Q: What does unimolecular rate theory on PBE0-D3(BJ) give for gaseous CH3CH(CH3)CH(CH3)CH3 (10 Pa in 100 Pa of N2) (remark: the same calculation in ωB97M-V missed its lab check on main-group rates; faster routes may be missing)?
A: The log10 of an upper bound on the total one-step unimolecular decomposition rate in s⁻¹ (100 °C) is -24.7, the log10 of an upper bound on the total one-step unimolecular decomposition rate in s⁻¹ (200 °C) is -15.1, the log10 of an upper bound on the total one-step unimolecular decomposition rate in s⁻¹ (300 °C) is -8.8, the log10 of an upper bound on the total one-step unimolecular decomposition rate in s⁻¹ (400 °C) is -4.4 and the temperature at which an upper bound on the total one-step unimolecular decomposition rate reaches 0.01 s⁻¹ is 475 °C.

Q: What does r2SCAN-D4//ωB97X-D3(BJ) give for the gas-phase dissociative ionization e⁻ + SiPhCl3 → SiPhCl2⁺ + Cl + 2 e⁻ (remark: not checked against measurements)?
A: The thermochemical threshold energy at 0 K is 11.47 eV.

Task: estimate the PBE0-D3(BJ) result for the gas-phase reaction Mo(CH2CHCH2)Cp(CO)2 → Mo(CH2CHCH2)Cp(CO) + CO (remark: the same calculation in ωB97M-V missed its lab check; a ground state's spin is unsure).
Answer: reaction enthalpy at 298 K 221.3 kJ/mol and reaction entropy at 298 K and 1 bar 161 J/(mol K)

Q: What does rev-vdW-DF2 give for AlCl2F* dissociation to AlCl2* + F* on the RhAl(110) surface exposing both Al and Rh (remark: this method puts whole depositions too far uphill)?
A: The reaction energy (each species adsorbed separately) is 0.63 eV.